DFT results

According to DFT-PBEsol, hexagonal Au1 O2 Sc1 in P63/mmc, #194 (+3% biaxial strain in the (0001) plane, other dimensions held) has a harmonic mean of the directional hole effective masses of 0.735 m0, a strain-induced change in total energy of 19.71 meV atom⁻¹ and a direction-averaged in-plane stress σip (positive for tension) of 7.495 GPa.

At the SCAN level, orthorhombic Hf2 O8 Ti1 V1 in Cmm2, #35 shows a magnetic moment of 0.08 μB per atom.

According to MACE-MPA-0+D3(BJ) (machine-learned potential), rhombohedral Al2 Cd1 O6 Zn2 in R3m, #160 has a lowest q = 0 optical phonon frequency ν_opt (minus sign if imaginary) of 41.59 cm⁻¹.

At the DFT-PBEsol level, CuNi2O4 in Fd-3m (+0.8% biaxial strain in the (001) plane) shows an atomic volume of 9.5 Å^3/atom.

At the optB88-vdW level, a 2D slab of S1 Se1 Zr1 (remark: doubtful) shows a VBM depth below vacuum of 5.97 eV.

At the DFT-PBE level, tetragonal Cs1 F4 Li1 Zn1 in P4/mmm, #123 shows a computed band-gap energy of 3.97 eV.

According to PBE+U, FeNiW2O8 in C2/m has a maximum local spin moment of 3.750 Bohr magnetons.

At the DFT-HSE06 level, PbCdSeTe in R3m (at 6 GPa) shows a computed minimum direct energy gap of 1.336 eV.

According to WC, tetragonal ordered AlAs0.5Sb0.5 in P-4m2, #115 has a computed band-gap energy of 0.59 eV.

According to r2SCAN+rVV10, cubic tantalum(IV) telluride in Pa-3, #205 (remark: doubtful: it includes the strain energy of another functional's geometry) has an E_form of 0.01 eV atom⁻¹.

According to DFT (LDA), hexagonal ordered Cr2Ga0.5Al0.5C in P-6m2, #187 has an E_form of -0.23 eV atom⁻¹.

At the DFT-PBE level, trigonal Al3 As2 P1 in P3m1, #156 shows an atomic volume of 23.0 Å^3/atom.

According to GLLB-SC, BaSrHf2O6 in P4/mmm (remark: doubtful) has a harmonic mean of the directional hole effective masses of 1.511 m0.

According to PET-MAD-S 1.6 (machine-learned potential), CsCl-type LiAu in Pm-3m has a C11 of 53.75 GPa, a C12 of 60.29 GPa and a C44 of 38.71 GPa.

At the PBE+D3(BJ) level, rhombohedral Bi2 S1 Te2 in R3m, #160 (at 3 GPa) shows a volumetric strain of -5.871 %.

According to PET-OMAD-S (machine-learned potential), monoclinic Al1 As2 B1 in C2/m, #12 (remark: doubtful: it includes the strain energy of another functional's geometry) has an E_form of 0.02 eV atom⁻¹.